Q: What does PBEsol give for AlGaCu2O4 (space group P-3m1) (remark: without LO-TO splitting)?
A: The maximum zone-center phonon frequency (no LO-TO splitting) is 775 cm^-1.